Calculated properties

Compound & Symmetry & System & Method & Calculated band-gap energy [eV] & measured \\
\hline
triclinic C$_6$H$_7$BrO$_3$ & P1, no. 1 & - & HSE06+D3 & 6.21 & - \\
trigonal CaAt$_2$ & P-3m1, no. 164 & +1% biaxial strain parallel to (0001) & CAM-B3LYP & 6.48 & - \\
cubic MgZr$_3$N$_4$ & Pm-3m, no. 221 & - & WC & 0.00 & - \\
YNi2Ge2 & P4/nmm & on the lattice of YPt2Ge2 & DFT (PBEsol) & 0.00 & - \\
tetragonal BaFI & P4/nmm, no. 129 & at the lattice parameters of BaFBr & HSEsol & 4.36 & - \\
Al2GaP2As & Immm & at 10 GPa & HSE06 hybrid DFT & 0.00 & - \\
rhombohedral CdSnO$_3$ & - & ordered R-3 structure with 25% unlike-atom pairs & HISS & 3.81 & CdSnO3 (ilmenite, R-3): band gap = 3.07 eV \\
tetragonal TiVSi & P4/nmm, no. 129 & - & HSE06 hybrid DFT & 0.00 & - \\
CO$_2$ phase III & - & under uniaxial strain of +1.2% in the [100] direction & PBEsol+D3 & 6.62 & - \\
B2 PdAl & Pm-3m, no. 221 & +0.8% biaxial strain parallel to (001) & HSE06 hybrid DFT & 0.00 & - \\
monoclinic Pt$_3$Cu$_7$ & Cm, no. 8 & - & DFT (PBEsol) & 0.00 & - \\
SiNH6F & R3m & at 1 GPa & DFT-LDA & 4.72 & - \\